First-principles data

With HSE, we obtain for Pt2IrLa3 (space group C2/m) a calculated bandgap of 0.0 eV.